| formula | case | functional | greatest force pulling the Al back [eV/Å] | rise of the Al at the greatest force [Å] | angle of its flight from the normal (as the Al comes clear) [degrees] | kinetic energy of its lateral motion (as the Al comes clear) [eV] | kinetic energy of the slab (as the Al comes clear) [eV] | largest displacement in the slab (as the Al comes clear) [Å] |
|---|---|---|---|---|---|---|---|---|
| clean Al(110) | recoil ejection of Al from the surface, single MD trajectory, 5.462 eV outward normal recoil of Al (11 Al-Al surface bonds, depth 1.28 Å below the top atom), cell area 0.90 nm², 0 K | r²SCAN molecular dynamics | 1.28 | 0.62 | 0 | 0.00 | 0.45 | 0.31 |